Simulation summary

mBEEF predicts that BF2 (P21/c) has a calculated smallest valence-to-conduction band gap at the same k-point of 5.531 eV.